Q: What does HISS give for chalcopyrite ZnGeSb2?
A: The calculated bandgap is 0.93 eV.

Task: estimate the HSE06 result for cubic dysprosium monosulfide (Fm-3m) (remark: not the ground state).
Answer: calculated bandgap 0.00 eV

Task: estimate the r2SCAN result for HfSn3O8 (P2).
Answer: calculated bandgap 3.02 eV

Task: estimate the HSE06 result for the (10-11) facet of trigonal RaCa2Sb2 (P-3m1) (d_slab = 11.9 Å).
Answer: calculated bandgap 1.88 eV

Task: estimate the HSE06 result for the (010) facet of orthorhombic Zr5CN4 (Immm) (d_slab = 6.9 Å).
Answer: calculated bandgap 0.00 eV

Q: What does HSEsol give for the (11-20) surface of ZnSe (R3m) (6.0 Å film)?
A: The calculated bandgap is 3.10 eV.
When bulk ZnSe (phase not stated) is measured, the band gap is 2.7 eV (300 K, direct; zincblende and wurtzite not distinguished).

Q: What does HISS give for the (11-20) facet of trigonal Pt2Pd7 (P-31m) (d_slab = 4.8 Å)?
A: The calculated bandgap is 0.00 eV.

Task: estimate the HSE06 result for the (10-10) surface of Ca2HfIr3 (P63/mmc) (14.7 Å film).
Answer: calculated bandgap 0.00 eV